First-principles data

With harmonic transition-state theory on optB88-vdW//rev-vdW-DF2, we obtain for *CH3CO → *CH3C + *O over Mo(110) (remark: the same calculation in rev-vdW-DF2 missed its lab check on barriers) a base-10 logarithm of the forward reaction rate constant in s⁻¹ at 200 °C of 11.1, a base-10 logarithm of the forward reaction rate constant in s⁻¹ at 300 °C of 11.4, a base-10 logarithm of the forward reaction rate constant in s⁻¹ at 400 °C of 11.7 and a log10 kb (s⁻¹ per site, unit coverages) at 300 °C of -4.0. With harmonic transition-state theory on optB88-vdW//rev-vdW-DF2, we obtain for the reaction RhF* + H* → Rh* + HF* on Rh(111) (remark: the same calculation in rev-vdW-DF2 missed its lab check on barriers; the saddle is only one stage's, and another may be higher; DFT didn't follow the whole path) a log10 of the forward rate coefficient in s⁻¹ per surface site at 200 °C, for unit coverages of the reactants of 2.9, a log10 of the forward rate coefficient in s⁻¹ per surface site at 300 °C, for unit coverages of the reactants of 4.7, a log10 of the forward rate coefficient in s⁻¹ per surface site at 400 °C, for unit coverages of the reactants of 5.9 and a log10 kb (s⁻¹ per site, unit coverages) at 300 °C of 10.6. With harmonic transition-state theory on r2SCAN+rVV10//rev-vdW-DF2, we obtain for the reaction IrO(chd)* → Ir(chd)* + O* on Ir(111) (chd: 1,3-cyclohexadiene) (remark: the same calculation in rev-vdW-DF2 missed its lab check on barriers) a base-10 logarithm of the forward reaction rate constant in s⁻¹ at 200 °C of 8.0, a base-10 logarithm of the forward reaction rate constant in s⁻¹ at 300 °C of 9.0, a base-10 logarithm of the forward reaction rate constant in s⁻¹ at 400 °C of 9.7 and a log10 kb (s⁻¹ per site, unit coverages) at 300 °C of 7.8. With harmonic transition-state theory on RPBE//rev-vdW-DF2, we obtain for the reaction SiHOC(CH3)(CHC(CH3)(O))* → SiOC(CH3)(CHC(CH3)(O))* + H* on Ru(0001) a base-10 logarithm of the forward reaction rate constant in s⁻¹ at 200 °C of 10.8, a base-10 logarithm of the forward reaction rate constant in s⁻¹ at 300 °C of 11.3, a base-10 logarithm of the forward reaction rate constant in s⁻¹ at 400 °C of 11.6 and a log10 kb (s⁻¹ per site, unit coverages) at 300 °C of 9.6. Calculations on the reaction MoO(NH)(OH)* → MoO(H2O)N* on Mo/N-terminated β-Mo2N(001) with harmonic transition-state theory on optB88-vdW//rev-vdW-DF2 (remark: the same calculation in rev-vdW-DF2 missed its lab check on barriers) yield a base-10 logarithm of the forward reaction rate constant in s⁻¹ at 200 °C of -3.5, a base-10 logarithm of the forward reaction rate constant in s⁻¹ at 300 °C of -0.5, a base-10 logarithm of the forward reaction rate constant in s⁻¹ at 400 °C of 1.6 and a log10 of the reverse rate constant in s⁻¹ at 300 °C of 7.6. With harmonic transition-state theory on rev-vdW-DF2, we obtain for *C2H6 → *C2H5 + *H over Cu(111) (remark: this method missed its lab check on barriers) a base-10 logarithm of the forward reaction rate constant in s⁻¹ at 200 °C of -2.7, a base-10 logarithm of the forward reaction rate constant in s⁻¹ at 300 °C of -0.3, a base-10 logarithm of the forward reaction rate constant in s⁻¹ at 400 °C of 1.4, a log10 kb (s⁻¹ per site, unit coverages) at 300 °C of 8.4 and a log₁₀ of the surface reaction probability per collision from the gas phase at 300 °C of -12.3. With harmonic transition-state theory on optB88-vdW//rev-vdW-DF2, we obtain for the reaction SiH2* → SiH* + H* on Si-terminated tetragonal MoSi2(112) (remark: the same calculation in rev-vdW-DF2 missed its lab check on barriers; the surface itself rearranges; no saddle, as the path falls straight to the products) a base-10 logarithm of the forward reaction rate constant in s⁻¹ at 200 °C of 5.6, a base-10 logarithm of the forward reaction rate constant in s⁻¹ at 300 °C of 6.8, a base-10 logarithm of the forward reaction rate constant in s⁻¹ at 400 °C of 7.7 and a log10 kb (s⁻¹ per site, unit coverages) at 300 °C of 5.9. With harmonic transition-state theory on RPBE//rev-vdW-DF2, we obtain for *CHNH → *CNH + *H over Co(0001) a base-10 logarithm of the forward reaction rate constant in s⁻¹ at 200 °C of 7.2, a base-10 logarithm of the forward reaction rate constant in s⁻¹ at 300 °C of 8.3, a base-10 logarithm of the forward reaction rate constant in s⁻¹ at 400 °C of 9.1 and a log10 kb (s⁻¹ per site, unit coverages) at 300 °C of 5.1. With harmonic transition-state theory on rev-vdW-DF2, we obtain for H elimination from adsorbed cyclo[CH2CH2CH2CH2CH] to adsorbed cyclo[CH2CH2CH2CHCH] plus adsorbed H on the Al-terminated RuAl(100) surface (remark: this method missed its lab check on barriers) a base-10 logarithm of the forward reaction rate constant in s⁻¹ at 200 °C of 2.9, a base-10 logarithm of the forward reaction rate constant in s⁻¹ at 300 °C of 4.7, a base-10 logarithm of the forward reaction rate constant in s⁻¹ at 400 °C of 6.0 and a log10 kb (s⁻¹ per site, unit coverages) at 300 °C of 6.8. With harmonic transition-state theory on r2SCAN+rVV10//rev-vdW-DF2, we obtain for the surface reaction cyclo[CH(SiCl3)CHCHCHCH](ads) → Cp(ads) + SiCl3(ads) on Si-terminated C49-TiSi2(021) (a < c < b setting) (remark: the same calculation in rev-vdW-DF2 missed its lab check on barriers; a much lower path may exist; DFT didn't follow the whole path) a base-10 logarithm of the forward reaction rate constant in s⁻¹ at 200 °C of -2.1, a base-10 logarithm of the forward reaction rate constant in s⁻¹ at 300 °C of 0.7, a base-10 logarithm of the forward reaction rate constant in s⁻¹ at 400 °C of 2.6, a log10 kb (s⁻¹ per site, unit coverages) at 300 °C of -2.1 and a log₁₀ of the surface reaction probability per collision from the gas phase at 300 °C of -7.0. Calculations on surface decomposition of AlH3Br* to AlH2Br* + H* on the Al termination of Al3Ta(110) with harmonic transition-state theory on rev-vdW-DF2 (remark: this method missed its lab check on barriers) yield a base-10 logarithm of the forward reaction rate constant in s⁻¹ at 200 °C of 10.9, a base-10 logarithm of the forward reaction rate constant in s⁻¹ at 300 °C of 11.4, a base-10 logarithm of the forward reaction rate constant in s⁻¹ at 400 °C of 11.7 and a log10 kb (s⁻¹ per site, unit coverages) at 300 °C of 12.5. With harmonic transition-state theory on rev-vdW-DF2, we obtain for the reaction AlH3(N(CH3)3)* → AlH3* + N(CH3)3* on Al/Ni-terminated NiAl(110) precovered with 1.2 acac per nm² (1.64 nm² cell, acac: acetylacetonate) (remark: this method missed its lab check on clean surfaces' barriers; only an estimate, as no saddle converged; may be too fast, as any rise to the separated fragments isn't counted) a base-10 logarithm of the forward reaction rate constant in s⁻¹ at 200 °C of 6.2, a base-10 logarithm of the forward reaction rate constant in s⁻¹ at 300 °C of 7.5, a base-10 logarithm of the forward reaction rate constant in s⁻¹ at 400 °C of 8.4 and a log₁₀ of the reaction probability per gas-surface collision at 300 °C, without blocking by the layer of 0.0. Calculations on the reaction Sc(MeCp)2* + H* → Sc(MeCp)* + MeCpH* on Al/Sc-terminated Al3Sc(111) (MeCpH: 1-methylcyclopentadiene) with harmonic transition-state theory on RPBE//rev-vdW-DF2 (remark: the surface itself rearranges; only an estimate, as no saddle converged) yield a log10 of the forward rate coefficient in s⁻¹ per surface site at 200 °C, for unit coverages of the reactants of -2.2, a log10 of the forward rate coefficient in s⁻¹ per surface site at 300 °C, for unit coverages of the reactants of 0.3, a log10 of the forward rate coefficient in s⁻¹ per surface site at 400 °C, for unit coverages of the reactants of 2.1 and a log10 kb (s⁻¹ per site, unit coverages) at 300 °C of 5.2. With harmonic transition-state theory on rev-vdW-DF2, we obtain for the reaction cyclo[CH2CH2CHCHCH]* → CpH* + H* on Si-terminated TiSi(210) (axes b < c < a) (remark: this method missed its lab check on barriers) a base-10 logarithm of the forward reaction rate constant in s⁻¹ at 200 °C of 7.6, a base-10 logarithm of the forward reaction rate constant in s⁻¹ at 300 °C of 8.5, a base-10 logarithm of the forward reaction rate constant in s⁻¹ at 400 °C of 9.1 and a log10 kb (s⁻¹ per site, unit coverages) at 300 °C of 9.0.